Lu2Ga2SiGe3O14 in C2/m by r2SCAN meta-GGA (remark: doubtful: the cell and its end members may not have kept one structure) => E_mix (ref. Lu4SiGe3O14 and Ga4SiGe3O14, both R-3m) -4.713 meV/atom